DFT results

Calculations on SnAlInGeO6 in R3 with LAK (remark: doubtful: it includes the strain energy of another functional's geometry) yield an energy of mixing from SnIn2GeO6 and SnAl2GeO6 in the R3 structure of -26.50 meV/atom.